Computed values

hexagonal gallium monophosphide (P6_3mc, No. 186), at the lattice parameters of InP / r²SCAN0 / computed smallest direct gap 1.427 eV; vs experiment: unstrained GaP (zincblende, F-43m): smallest direct gap = 2.8 eV (0 K)